{"formula": "anatase HfO2", "sg": "I41/amd", "experimental value": "HfO2 (amorphous): band gap 5.7 eV (electron energy loss spectroscopy)", "xc": "GW (G0W0 from PBE)", "calculated energy gap [eV]": 6.35}
{"formula": "cobalt palladium nickel silicide CoPdNi2Si8", "sg": "Cm", "xc": "MACE-MPA-0 (machine-learned potential)", "GH [GPa]": 39.27, "E_Hill [GPa]": 108.8, "ν_VRH": 0.386, "longitudinal wave speed cL in a polycrystal [km/s]": 6.490, "vt (polycrystal) [km/s]": 2.797, "Debye temperature ΘD from the average sound velocity [K]": 390.5}